Calculated properties

Formula & Symmetry & System & Theory & Density of electronic states g(E) within roughly 0.4 eV on either side of the Fermi level [states/eV per atom] \\
\hline
orthorhombic ordered SrAg2Sn0.5Ge1.5 & C222 & Ag-site Pb (PbAg) (site 1 of 3), 1 in 12 & DFT (PBEsol) & 0.359 \\